Calculated properties

We ran r2SCAN+rVV10 on rubidium fluosilicate (Fm3̄m) and found that its total magnetic moment per atom is 0.00 μB/atom.
We ran r²SCAN on PtGeTe (P2₁3) and found that its total magnetic moment per atom is 0.00 μB/atom.